silver(II) triflate (AgC2S2O6F6) (No. 2) by r2SCAN+rVV10 → electron effective mass me* along the a direction 2.3 mₑ
VZrSi2O7 (No. 5) by r2SCAN+U → energy above hull (E_hull) 53 meV atom⁻¹, crystal density 3.99 g/cc
ZnNi2Hf (No. 194) by DFT (r2SCAN) → 5d orbital population per Hf atom (occupied states) 3.3, occupied Hf 5d band centre relative to EF -2.63 eV, 3d orbital population per Ni atom (occupied states) 8.9, occupied Ni 3d band centre relative to EF -2.09 eV, 3d orbital population per Zn atom (occupied states) 9.9, occupied Zn 3d band centre relative to EF -7.36 eV
Ga2NaKCl8 (No. 148) by r2SCAN+rVV10 → occupied Cl 3p band centre relative to the VBM -1.18 eV